DFT results

alpha-quartz SiO₂, As-vacancy pair (As_Si–Vac_Si), charge -3, atom: As with 4 O at 1.61 to 1.75 Å, part of the defect by HSE06 ΔSCF on r2SCAN geometries (remark: such values missed their lab check; an unsure alignment) → As 3d binding energy minus that of arsenic substituting for silicon in charge state +1 -4.26 eV